DFT results

SiH3(NMe2) adsorbed on bare Si(111), with adatoms and rest atoms (2×2), coverage 0.65 per nm², intact by RPBE-D3//r2SCAN+rVV10 (remark: the same calculation in r2SCAN+rVV10 missed its lab check; at best metastable, as a reacted form is lower in r2SCAN+rVV10) => adsorption energy (negative if bound) -0.93 eV